formula	space group	system	method	density of states within about 0.2 eV of the Fermi level [states/eV per atom]	spin polarisation near the Fermi level [%]	largest spin moment on one atom [μB]
CoCuTi2	P4/mmm	(100) biaxial strain, ε = -1%	PBEsol	1.283	2.13	0.564